Compound  Space group  Case  Theory  Remark  net magnetization [μ_B/atom]
TiZr2Ga2  No. 127  -  PBEsol  -  0.23
MgSc2Fe  No. 123  (110) face, 4.4 Å film  r2SCAN  -  0.30
MgRuO4  -  (001)-oriented film, about 8 Å thick ({101} on the underlying tetragonal axes), with S for the outermost O  HSE06  doubtful: the cells may be in different spin or electronic states, so their differences needn't come from the stated change  0.33
Mn2Fe3Pd  No. 12  (010) face, 5.3 Å film  PBEsol  doubtful  1.76
FeNi5  No. 65  (010) face, 15.6 Å film  HSE06  -  1.24
YMn2GeSi  -  (100)-oriented film, about 8 Å thick  AM05  -  0.80
ScVO3  No. 148  (11-20) face, 7.7 Å film  HISS  -  0.40
CrCo5Al4  No. 123  (110) face, 4.0 Å film  PBEsol  -  0.07
Sc3CoCu2  No. 65  (010) face, 13.4 Å film  PBEsol  -  0.03
Na2OsRuF12  No. 5  -  HSE06  -  0.38
Ir2ZnAl  -  (110)-oriented film, about 13 Å thick, with Co for the outermost Ir  HISS  -  0.26
FeOsAl4  No. 26  -  r2SCAN+rVV10  -  0.18
CoPd4  No. 12  -  r2SCAN+rVV10  doubtful: the cells may be in different spin or electronic states, so their differences needn't come from the stated change  0.67
wolframite-type NiMoO4  -  (001) face, 4.9 Å film  PBEsol  not the ground state  0.33
TbSeO3Cl  No. 62  (010) face, 7.0 Å film  HSE06  -  1.00
NiAg2Al5  R3m  (11-20) surface, 4.3 Å film  LDA  -  0.02
MnFe4  No. 69  (010) face, 5.9 Å film  PBEsol  doubtful  2.12
Co2P2O7  No. 14  (010) face, 14.5 Å film  HISS  not the ground state  0.55
FeB4  Pnnm  (010) surface, 7.9 Å film  PBEsol  -  0.05
MnPtGe  No. 187  (11-20) face, 10.6 Å film  r2SCAN  -  1.38
CoPt4Cu7  No. 10  -  r2SCAN  -  0.23
NdScO4  No. 8  -  PBEsol+SOC  -  0.49
CoNi4  No. 166  (10-11) face, 8.5 Å film  r2SCAN  -  0.97
Pu2Rh2In  No. 127  -  r2SCAN  -  2.00
LaCoBC  P4/nmm  -  vdW-DF-cx  -  0.09
Ir5CoAl4  -  (110)-oriented film, about 8 Å thick, with Cu for the outermost Co  PBEsol  -  0.14
CeRh2Ge2  I4/mmm  (100) surface, 4.1 Å film  HISS  doubtful  0.24
Rb2NiCl5  No. 107  (100) face, 10.5 Å film  vdW-DF2  -  0.12
CrPd3  Pm-3m  -  PBEsol  -  0.65
VIn3Ga  R-3m  -  r2SCAN  -  0.20
Ti2CoCu  No. 99  -  r2SCAN+rVV10  -  0.27
Ti3MoCo2  -  (101)-oriented film, about 9 Å thick ({310} on the underlying cubic axes), with Ru for the outermost Co  PBEsol  -  0.03